Computed values

Q: What does r2SCAN+SOC give for orthorhombic TaVB3 (Cmcm)?
A: The computed energy gap is 0.0 eV.

Q: What does WC give for P substituting for Ge (site 1 of 8) in SnGe8Si3 (P3m1) (1 in 32) (remark: doubtful: it includes the strain energy of another functional's geometry)?
A: The energy of substitution is 0.3 eV.

Task: estimate the HSE06 result for the (10-11) surface of AlB2-type HfB2 (P6/mmm) (14.9 Å film).
Answer: computed energy gap 0.0 eV
In experiments on bulk HfB2 (P6/mmm), the band gap is 0 eV (a metal, no gap).

Task: estimate the LDA result for a slab model of the (001) surface of Sr5Sn2 (about 8 Å thick, with indium in place of the outermost tin).
Answer: N(E) within ~0.2 eV of E_F 0.885 states/eV per atom

Q: What does r2SCAN give for the (100) surface of MgPtGa3 (I4mm) (3.8 Å film)?
A: The ⟨d_NN⟩ is 2.483 Å, the geometric slab thickness excluding atomic radii is 2.433 Å and the min. internuclear distance is 2.439 Å.

Task: estimate the HSE06 result for triclinic Zr7C2N5 (P-1).
Answer: N(E) within ~0.4 eV of E_F 0.253 states/eV per atom

Task: estimate the LDA result for orthorhombic Cu2CdSnTe4 (Fmm2).
Answer: computed energy gap 0.0 eV

Q: What does HSE06 give for orthorhombic CdSnAsSb (I212121)?
A: The formation enthalpy is -0.1 eV atom⁻¹.